Q: What does CCSD(T)-corrected RPA+rSE//r²SCAN+rVV10 give for AlMe3 adsorbed on α-cristobalite SiO2(101) with 4.9 NH2 per nm² (coverage 0.61 per nm², intact) (remark: not checked against measurements; counts from the monomer, though the vapour can be largely dimers; the surface is metastable, as it has a lower form)?
A: The adsorption energy (negative if bound) is -1.45 eV.

Q: What does vdW-DF2 give for 3-hexyne adsorbed on Ru(0001), with a quarter layer of O in hcp hollows (2×2) (coverage 0.99 per nm², intact) (remark: not checked against measurements)?
A: The adsorption energy (negative if bound) is -1.55 eV.

Task: estimate the rev-vdW-DF2//r²SCAN+rVV10 result for CO adsorbed on H-terminated Si(100)-(2×1) with one H per dimer atom (coverage 0.85 per nm², intact) (remark: not checked against measurements; at best metastable, as a reacted form is lower in r2SCAN+rVV10).
Answer: adsorption energy (negative if bound) -0.14 eV

Q: What does RPBE-D3//r²SCAN+rVV10 give for Se(SiMe3)2 adsorbed on hydroxylated α-Al2O3(0001), with 15.3 bridging OH per nm² (coverage 0.73 per nm², intact) (remark: not checked against measurements)?
A: The adsorption energy (negative if bound) is -0.99 eV.